Calculated properties

hexagonal ScGaAl (space group P-6m2)
functional: r2SCAN meta-GGA
lattice constant a: 4.353 Å
lattice constant c: 3.239 Å

enargite-type Cu3SbS4, tungsten dopant on an antimony site (W(Sb)), 1-in-4 replacement
functional: r2SCAN meta-GGA
lattice constant a: 7.541 Å
lattice constant b: 6.507 Å
lattice constant c: 6.255 Å
mean distance from the doped site to its 4 nearest neighbours: 2.248 Å
change in volume per atom: -0.871 %

cubic YbIn (space group Pm-3m)
functional: GGA-PBEsol
lattice constant a: 3.728 Å
density: 9.227 g/cm³
mean distance to the nearest neighbour: 3.228 Å
mean distance from Yb to its 8 nearest neighbours: 3.228 Å
lab value: a = 3.814 Å (CsCl type, 298 K)

K2CaHfSe4 (space group P2/m)
functional: r2SCAN meta-GGA
lattice constant a: 7.209 Å
lattice constant b: 4.075 Å
lattice constant c: 7.903 Å